Calculated properties

PBE+D3(BJ) run on In3GaS4 in P3m1, trigonal finished: energy of formation = -0.60 eV per atom
SCAN run on Cr3GaP in Pm-3m, cubic (remark: doubtful) finished: energy of formation = 0.43 eV per atom